Formula	System	Method	Remark	log10 of the first-order rate constant in s⁻¹ for barrier crossing from the adsorbed state at 100 °C	log10 of the first-order rate constant in s⁻¹ for barrier crossing from the adsorbed state at 200 °C	log10 of the first-order rate constant in s⁻¹ for barrier crossing from the adsorbed state at 300 °C	log10 of the first-order rate constant in s⁻¹ for barrier crossing from the adsorbed state at 400 °C
α-cristobalite SiO2(101) with 4.9 single silanols per nm²	reaction O-H* + Ti(C5Me5)(OMe)3 → O-Ti(C5Me5)(OMe)2* + MeOH (first ligand exchange), 1.63 nm² cell	transition-state theory on HSE06-D3(BJ)//r2SCAN+rVV10	r2SCAN+rVV10 missed its lab check on barriers	8.7	9.6	10.1	10.5